crystal & space group & theory & result \\
\hline
MoSi & No. 129 & DFT-r2SCAN & NN Mo–Si separation 2.57 Å \\
CaEuAu2Sb2 & P3m1 & r2SCAN+rVV10 & NN Au–Sb separation 2.71 Å; NN Ca–Au separation 3.17 Å; NN Eu–Au separation 3.29 Å \\
TaMoZn4 & F-43m & DFT-r2SCAN & nearest-neighbour Zn–Zn distance 2.45 Å; NN Mo–Zn separation 2.89 Å; NN Ta–Zn separation 2.89 Å \\
AlPO4 & No. 4 & DFT-r2SCAN & NN P–O separation 1.52 Å; NN Al–O separation 1.72 Å \\
Hf4BCS2 & P2/m & DFT-r2SCAN & NN Hf–C separation 2.31 Å; NN Hf–B separation 2.33 Å; NN Hf–S separation 2.67 Å \\
Am2CuKS4 & No. 63 & DFT-r2SCAN & NN Cu–S separation 2.30 Å; NN Am–S separation 2.76 Å; NN K–S separation 3.20 Å \\
CaPt2In2 & P21/m & DFT-r2SCAN & NN Pt–In separation 2.64 Å; NN Ca–Pt separation 2.95 Å \\
ThK2O3 & No. 12 & DFT-r2SCAN & NN Th–O separation 2.34 Å; NN K–O separation 2.65 Å \\
Sr3Cu3(PO4)4 & P21/c & r2SCAN+U & NN P–O separation 1.52 Å; NN Cu–O separation 1.91 Å; NN Sr–O separation 2.45 Å \\
Mn2FeAl & Pmm2 & DFT-r2SCAN & NN Fe–Al separation 2.52 Å; nearest-neighbour Mn–Mn distance 2.58 Å \\
V6PtAl & Pm-3 & DFT-r2SCAN & nearest-neighbour V–V distance 2.38 Å; NN V–Al separation 2.67 Å; NN V–Pt separation 2.67 Å \\
YbLa3O4Se3 & No. 38 & DFT-r2SCAN & NN Yb–O separation 2.25 Å; NN La–O separation 2.32 Å; nearest-neighbour Se–Se distance 2.45 Å \\
C14H16CuN6S2 & No. 36 & r2SCAN+rVV10 & NN N–H separation 1.01 Å; NN C–H separation 1.08 Å; NN C–N separation 1.17 Å; NN C–S separation 1.62 Å; NN Cu–N separation 1.94 Å \\
FeZr6Si2 & No. 189 & DFT-r2SCAN & NN Zr–Fe separation 2.61 Å; NN Zr–Si separation 2.84 Å \\
BaSr3S4 & P4/mmm & r2SCAN+rVV10 & NN Sr–S separation 2.97 Å; NN Ba–S separation 3.06 Å \\
PtY6Se5 & No. 12 & DFT-r2SCAN & NN Y–Pt separation 2.76 Å; NN Y–Se separation 2.91 Å \\
RbCdFe2Cl8 & C2/m & r2SCAN+U+rVV10 & NN Fe–Cl separation 2.21 Å; NN Cd–Cl separation 2.59 Å; NN Rb–Cl separation 3.29 Å \\
NpLi2Cs2Te4 & No. 12 & r2SCAN+rVV10 & NN Li–Te separation 2.75 Å; NN Np–Te separation 3.05 Å; NN Cs–Te separation 3.84 Å \\
Bi6MgO16S2 & No. 5 & DFT-r2SCAN & NN S–O separation 1.46 Å; NN Mg–O separation 1.96 Å; NN Bi–O separation 2.11 Å \\
PtFe4Zr & No. 216 & DFT-r2SCAN & nearest-neighbour Fe–Fe distance 2.44 Å; NN Fe–Pt separation 2.87 Å; NN Zr–Fe separation 2.87 Å \\
Pt3IrCo2 & No. 65 & DFT-r2SCAN & NN Co–Pt separation 2.64 Å; nearest-neighbour Ir–Ir distance 2.69 Å; NN Co–Ir separation 2.70 Å \\
AlSrGe & No. 187 & DFT-r2SCAN & NN Al–Ge separation 2.48 Å; NN Sr–Al separation 3.44 Å \\
PbGeTe2 & No. 166 & r2SCAN+rVV10 & NN Ge–Te separation 3.01 Å; NN Pb–Te separation 3.22 Å \\
C6H16Br4N2Pb & No. 14 & r2SCAN+rVV10 & NN N–H separation 1.03 Å; NN H–C separation 1.08 Å; NN H–Br separation 2.29 Å; NN Pb–Br separation 2.99 Å \\